Simulation summary

Compound & Symmetry & Method & Result \\
\hline
Pd3PtCu & P21/m & r2SCAN & D(EF) with spin-orbit interaction 1.22 per eV per atom \\
Ba2PtGa & P2_1/m, no. 11 & r2SCAN & D(EF) with spin-orbit interaction 0.85 per eV per atom \\
BaPt4Al4 & I4/m, no. 87 & r2SCAN & D(EF) with spin-orbit interaction 0.32 per eV per atom \\
LiUZrS4 & Imma & r2SCAN & D(EF) with spin-orbit interaction 0.35 per eV per atom \\
Pt3Ag2 & R-3m, no. 166 & r2SCAN & D(EF) with spin-orbit interaction 0.65 per eV per atom \\
Fr3Mn2I8 & R-3m, no. 166 & r2SCAN+U+rVV10 & D(EF) with spin-orbit interaction 0.41 per eV per atom \\
Ca3Sc2TaN6 & C2/m, no. 12 & r2SCAN & D(EF) with spin-orbit interaction 0.39 per eV per atom; E_coh with spin-orbit coupling 5.76 eV/atom \\
Rb2Tl2Te2Se & C2/m & r2SCAN+rVV10 & D(EF) with spin-orbit interaction 0.04 per eV per atom \\